Simulation summary

Compound & Space group & Case & Theory & Remark & Result & measured \\
\hline
wurtzite ZnO & P6$_3$mc & Mg replacing Zn, uncharged & hybrid DFT (HSE06) & - & distance from Mg to O (the 3 nearest O) 1.96 Å; stretching force constant between Mg and O (the 3 nearest O) 6.4 eV/Å²; distance from Mg to O (the 4th nearest O) 1.98 Å; stretching force constant between Mg and O (the 4th nearest O) 5.9 eV/Å² & - \\
Ge & Fd-3m & Al on Ge's site at the coherent twin boundary on (111), charge 0, with its carrier, as in a heavily doped crystal & HSE06 on r2SCAN geometries (VASP) & not checked against measurements; the cell has little or no gap & segregation energy (on the site nearest the fault plane, negative if bound) -0.012 eV & - \\
amorphous InGaZnO_x (In/Ga/Zn molar ratio 4/1/1) & - & In atom (bonded to 5 O; to 6 O without the defect; 2.49 Å from the defect) at interstitial H (charge -1; as a hydroxyl; nearest metals In at 2.4 Å, Zn at 2.5 Å, In at 2.5 Å, In at 2.8 Å and In at 2.9 Å) & HSE06 on r2SCAN geometries & such values missed their lab check, which had only other elements; a learned potential made the glass; metals trap two of the electrons, and in HSE06 such forms are almost never as stable as charge +1; includes a lasting rearrangement of the glass; the sign means little, as η is near 1 & quadrupole coupling C_Q of ¹¹⁵In -195 MHz & - \\
first intermediate in the aqueous cleavage of the B-O bond of B(OH)2-OSi(OH)3 (a cluster model of borosilicate glass) by H2SO4 & - & 3 further explicit waters, etchant at 1 mol/L, its parts already together, associative path; at this point: adduct & ωB97M-V/SMD//B3LYP-D4 & - & B-O Wiberg bond order (bond to the leaving group) 0.86; intrinsic atomic orbital charge on the central B 0.90 e; intrinsic atomic orbital charge on the leaving O -0.88 e & - \\
amorphous SiO2 with 4.1 OH per nm² & - & reaction butanal → C4H8O* (in which the surface's O-Si bond parts), 1.45 nm² cell, gas at 10 Pa & transition-state theory on optB88-vdW//r2SCAN+rVV10 & r2SCAN+rVV10 missed its lab check on sticking probabilities; one patch of a glass that a learned potential made; the slab has a lower form; with estimated vibrations & Arrhenius activation energy of the reaction from the adsorbed state (250 °C) 1.99 eV; log10 of the rate constant of the reaction from the adsorbed state in s⁻¹ (250 °C) -7.1; log10 of the reverse rate constant in s⁻¹ (250 °C) -7.3; log10 of the reaction probability per collision (250 °C) -13.0 & - \\
gaseous methylgallium (GaMe) & - & Ga atom (bonded to C), isolated molecule & r2SCAN+rVV10 & - & bond length Ga-C 2.02 Å & - \\
Cu–Pb pair (neutral atoms, isolated) & - & lowest electronic state found, head-on collision, vs. center-of-mass energy & scalar-relativistic MP2 & not checked against measurements; lacks spin-orbit coupling, which matters here & distance of closest approach (at 1 eV) 1.905 Å; distance of closest approach (at 3 eV) 1.807 Å; distance of closest approach (at 10 eV) 1.624 Å; distance of closest approach (at 30 eV) 1.403 Å; distance of closest approach (at 100 eV) 1.147 Å; distance of closest approach (at 300 eV) 0.911 Å & - \\
gallium-doped silicon (Fd-3m) with a substitutional dopant concentration of 2.3×10²⁰ cm⁻³ (0.463 at.%) & - & neutral dopants in a periodic supercell, undoped r2SCAN lattice parameters, without SOC & DFT (r2SCAN) & not checked against measurements & band velocity relative to the undoped band's (corrected for the array's band folding, at the Fermi surface) 0.97; spectral weight kept by the unfolded band (at the Fermi surface) 90 %; share of the band on Ga (at the Fermi surface) 3.2 %; share of the band on the replaced atom before doping (at the Fermi surface) 0.5 % & - \\
hydroxylated m-HfO$_2$($\bar{1}$11) with terminal and bridging OH coverages of 2.3 and 2.3 nm⁻² & - & C atom (in C5H13O2Si; bonded to 2 H and 2 C) of the adsorbed product of the step O-H* + Si(nPr)(OMe)3 → O-Si(nPr)(OMe)2* + MeOH, coverage 0.76 × 10¹⁴ cm⁻² & HSE06 ΔSCF on r2SCAN+rVV10 geometries & its lab check passed, but had no case like this; the product may have lower forms & core-level C 1s binding energy (from the vacuum level of the adsorbate-free surface, calibrated to one measured line) 289.74 eV & - \\
IrH(acac)(NH$_2$) formation from Ir(acac) and NH$_3$ via gas-phase oxidative addition & - & acac: acetylacetonate & r2SCAN-D4//ωB97X-D3(BJ) & the same calculation in ωB97M-V missed its lab check on activation energies & activation enthalpy at 298 K (from separated reactants, singlet path) -84.9 kJ/mol & - \\
bare amorphous InGaZnO$_4$ substrate & - & Hf atom (bonded to 4 N, and to 2 O of the surface) of intact adsorbed Hf(NMe2)4, coverage 0.86 × 10¹⁴ cm⁻² & r2SCAN ΔSCF on r2SCAN+rVV10 geometries & not checked against measurements; one small patch, and a learned potential made the glass; partly dissociated, with a bond stretched by over 18%; less sure for a transition metal in a compound & core-level Hf 4f7/2 binding-energy shift (relative to Hf bonded to 4 N in gaseous Hf(NMe2)4) 2.11 eV; initial-state part of the Hf 4f7/2 shift (relative to Hf bonded to 4 N in gaseous Hf(NMe2)4) 3.03 eV; final-state (screening) part of the Hf 4f7/2 shift (relative to Hf bonded to 4 N in gaseous Hf(NMe2)4) -0.92 eV & - \\
amorphous InGaZnO_x (In/Ga/Zn molar ratio 1/2/1) & - & In atom (bonded to 5 O; to 4 O without the defect; 3.95 Å from the defect) at an O vacancy (charge 0; the missing O was bonded to 2 Ga and 1 Zn; nearest metals Zn at 1.6 Å, Ga at 1.6 Å, Ga at 1.6 Å, Ga at 3.1 Å and Ga at 3.3 Å) & HSE06 on r2SCAN geometries & such values missed their lab check, which had only other elements; a learned potential made the glass & quadrupole coupling C_Q of ¹¹⁵In -395 MHz & - \\
MoO⁺ formation from gas-phase MoOS (e⁻ + MoOS → MoO⁺ + S + 2e⁻) & - & - & B2GP-PLYP-D3(BJ)//ωB97X-D3(BJ) & not checked against measurements; a ground state's spin is unsure & thermochemical threshold energy at 0 K 12.39 eV & - \\
amorphous InGaZnO_x (In/Ga/Zn molar ratio 4/2/3) & - & O atom (of a hydroxyl; neighbours Zn at 2.02 Å (which has 4 O), In at 2.29 Å (6 O), Zn at 2.32 Å (5 O); H at 0.970 Å; 0.97 Å from the defect) at interstitial H (charge +1; as a hydroxyl; nearest metals Zn at 2.3 Å, Zn at 2.6 Å, Zn at 2.7 Å, In at 2.8 Å and In at 2.8 Å), spectrum broadened by 1 eV, photon energies calibrated using the experimental ZnO peak & r2SCAN with a full core hole & such values missed their lab check; a learned potential made the glass & onset of the O K-edge absorption (where the cross-section reaches 0.25 Mb) 533.13 eV; centroid of the O K-edge absorption (over 528 to 548 eV) 539.18 eV; peak energy of the O K-edge absorption (1st of 3 peaks) 535.1 eV; peak energy of the O K-edge absorption (2nd of 3 peaks) 539.7 eV; peak energy of the O K-edge absorption (3rd of 3 peaks) 542.5 eV & - \\
the gas-phase reaction W(CO)5(NMe3) → W(CO)4(NMe3) + CO & - & - & a collision-limit estimate on ωB97M(2)//PBE0-D3(BJ) & not checked against measurements & log10 of an upper bound on the high-pressure rate constant in s⁻¹ (200 °C) 0.4; log10 of an upper bound on the high-pressure rate constant in s⁻¹ (300 °C) 3.7; log10 of an upper bound on the high-pressure rate constant in s⁻¹ (400 °C) 6.0 & - \\
Si(001)-2×1 with H termination & - & reaction GeH3(g) + H* → GeH4(g) (abstraction by a radical) at a surface Si atom, simulation cell of area 2.36 nm² & r2SCAN+rVV10 & this method missed its lab check on barriers; a barrierless path may exist & activation barrier (from the adsorbed state) 0.07 eV; transition-state energy (relative to the separated reactants) -0.16 eV; reverse barrier (from the adsorbed products) 0.23 eV; overall barrier (largest rise from any state to a later one, desorption included) 0.16 eV & - \\
junction between the titanium-terminated (111) face of rock-salt TiN and the (111) face of face-centered cubic copper & - & from bottom to top, interface supercell of 9:13 surface cells, strain no more than 0.8%, close-packed rows 14° off those of the crystal before & r2SCAN + Landauer transport & this method missed its lab check on sharp joins of pure metals; an idealized interface & specific resistance 1.45 fΩ m²; mean electron reflection probability (incident from the lower TiN) 66.8 %; mean electron reflection probability (incident from the upper Cu) 60.7 %; Landauer conductance per area 0.4384 ×10¹⁵ S/m² & - \\
amorphous Al$_2$O$_3$ surface with an OH density of 7.2 nm⁻² & - & reaction Mo(CO)6 → Mo(CO)5* + CO at a full inhibitor layer of acetic acid (bound by AcOH + OH* → C2H3O2* + H2O; 5.4 per nm²), lateral cell area 1.11 nm², under 10 Pa of gas & transition-state theory on optB88-vdW//r2SCAN+rVV10 & not checked against measurements; a surface atom is drawn up, over an unknown barrier; an unconfirmed saddle; one patch of a glass that a learned potential made; the reference layer relaxed to a lower form; the slab has a lower form; with estimated vibrations & log10 of the rate constant of the reaction from the adsorbed state in s⁻¹ (250 °C) -12.1 & - \\
VSi$_2$ & P6$_2$22 & - & PBEsol on rescaled r2SCAN geometries & - & formation energy -0.59 eV per atom & formation enthalpy -30 kcal/mol (298 K) \\
YCu2Sn2 & P4/nmm & r2SCAN structure & r2SCAN + spin-orbit coupling & - & product ρλ of resistivity and mean free path (constant mean free path, along a) 15.1 ×10⁻¹⁶ Ω m²; product ρλ of resistivity and mean free path (constant mean free path, along c) 21.3 ×10⁻¹⁶ Ω m²; product ρλ of resistivity and mean free path (constant mean free path, from the conductivity's mean over directions) 16.7 ×10⁻¹⁶ Ω m² & - \\
amorphous-phase HfSiO$_4$ & - & reaction Hf-O + HCl → Hf-Cl + H-O of one molecule with one Hf-O bond, for a single site chosen for its low-energy transition state, bond length 2 Å, the Hf under attack bound to 6 O and the departing O to 1 Si and 1 Hf at 164° to that bond & PBE0-D3(BJ) on r2SCAN+rVV10 geometries & a learned potential made the glass; the molecule falls apart with no barrier; the attacked bond doesn't fully break & calculated gap of the cell at Γ (in the product) 6.56 eV & - \\
reaction Nb(N(CH3)2)5* + H* → Nb(N(CH3)2)4* + HN(CH3)2* on Si-terminated NbSi2(10-12) & - & - & rev-vdW-DF2 & this method missed its lab check; the saddle is only one stage's, and another may be higher; DFT didn't follow the whole path & activation barrier from the separately adsorbed reactants 0.50 eV & - \\
B-doped Si$_3$Ge (P-4m2, 6.25% of Ge sites substituted, 7.5×10²⁰ cm⁻³) & - & neutral dopants arranged periodically in an ordered alloy, fixed undoped r2SCAN cell, without spin-orbit interaction & TASK on r2SCAN geometries & not checked against measurements & band velocity relative to the undoped band's (corrected for the array's band folding, at the Fermi surface) 0.99; spectral weight kept by the unfolded band (at the Fermi surface) 98 %; share of the band on B (at the Fermi surface) 1.9 %; share of the band on the replaced atom before doping (at the Fermi surface) 2.2 % & - \\
gaseous PCl5 & - & name: phosphorus pentachloride & PBE0-D3(BJ)//ωB97X-D3(BJ) & - & vertical ionization energy 10.48 eV & - \\
Ga$_2$O$_3$ with an amorphous structure & - & O atom (neighbours Ga at 2.11 Å (which has 5 O), Ga at 2.13 Å (5 O), Ga at 2.24 Å (6 O); H at 0.979 Å; 0.98 Å from the defect) at interstitial H (charge 0; as a hydroxyl; nearest metals Ga at 2.2 Å, Ga at 2.6 Å, Ga at 2.7 Å, Ga at 2.7 Å and Ga at 2.7 Å) & DFT (r2SCAN) & not checked against measurements; a learned potential made the glass; this form is never the stable one in HSE06 & isotropic ¹⁷O hyperfine coupling -38.4 MHz; principal ¹⁷O hyperfine value (smallest in size) -27.3 MHz; principal ¹⁷O hyperfine value (middle in size) -27.6 MHz; principal ¹⁷O hyperfine value (largest in size) -60.3 MHz & - \\
single ruthenium adatom on a pseudomorphic aluminum monolayer on ruthenium (0001) & - & - & r2SCAN+rVV10 & the added element's arrangement is assumed & distance to the nearest Al atom (at its lowest site) 2.29 Å; height above the clean surface's outermost atom (at its lowest site) 1.64 Å; magnitude of its Hirshfeld spin moment (at its lowest site) 0.00 μB & - \\
bare Cu(111) & - & reaction HfCp(NMe2)3 → C11H22HfN3* + H* (by C-H scission; HfCp(NMe2)3 = (cyclopentadienyl)tris(dimethylamido)hafnium) at a full inhibitor layer of butyl(dimethylamino)dimethylsilane (bound by SiMe2(nBu)(NMe2) → SiC8H20N* + ½ H2; 1.3 per nm²), 1.48 nm² cell & r2SCAN+rVV10 & - & Bader charge of the reacting Cu atom at the transition state -0.06 e; Bader charge of the reacting C atom at the transition state 0.55 e; Bader charge of the reacting H atom at the transition state -0.27 e & - \\
monoclinic (P21/c) Hf0.5Zr0.5O2 with Si on 6.25% of the cation sites & - & clamped to the polar phase's (001) plane at +1% biaxial strain, in its own lowest orientation, one quasi-random Hf15Zr15Si2O64 cell & DFT (PBEsol) & not checked against measurements & mean static permittivity (at fixed strain) 19.0; static permittivity normal to the film (at fixed strain, with its long axis in the film's plane and its twofold axis in the film's plane) 21.3; mean optical permittivity 5.02; lowest principal static permittivity (at fixed strain) 16.7; middle principal static permittivity (at fixed strain) 19.0; highest principal static permittivity (at fixed strain) 21.4 & - \\
the aqueous conversion of [Ni(H3SiO4)2(H2O)4] (octahedral, triplet, ligand bound by 1 O and 1 OH, protonated at O ×5 and coordinated O) to [Ni(H3SiO4)2(H2O)3] (octahedral, triplet, ligand bound by 2 O and 1 OH, protonated at O ×5 and coordinated O) & - & balanced by liquid water; ligand, in any protonation state: silicate & r2SCAN-D4/SMD//B3LYP-D4 with no outer waters & not checked against measurements & standard Gibbs energy change at 25 °C 13.6 kJ/mol & - \\
oxygen vacancy (V_O) close to the interface between amorphous Al$_2$O$_3$ and amorphous In$_3$GaZn$_2$O$_8$ & - & 3.3 Å from interface 1 in a-Al$_2$O$_3$, coordinated by 4 Al, E$_F$ at the a-In$_3$GaZn$_2$O$_8$ VBM, chemical potential referenced to O$_2$ molecules & HISS & one site in one model; not converged with the cell's size; a lower structure may be missing; not checked against measurements & formation energy (charge +2) -1.45 eV & - \\
Br–Y pair (neutral atoms, isolated) & - & different orbitals for different spins, lowest state found & scalar-relativistic ωB97M-V & unlike r2SCAN's & net number of unpaired spins (1 Å apart) 0.00; net number of unpaired spins (1.2 Å apart) 2; net number of unpaired spins (1.3 Å apart) 2; net number of unpaired spins (1.4 Å apart) 0.00 & - \\
bare monoclinic WO3(001) & - & ordered monolayer of the alcohol C10H5F17O (R-OH → RO* + H*, R = 1H,1H,2H,2H-perfluorodecyl, H* on a surface anion), 1.84 molecules per nm², 1 per cell & optB88-vdW on rev-vdW-DF2 geometries & not checked against measurements; protons moved, so the layer isn't quite the equation's product & reaction energy per molecule (from the uncoated surface and the gas, negative if favourable) -2.39 eV & - \\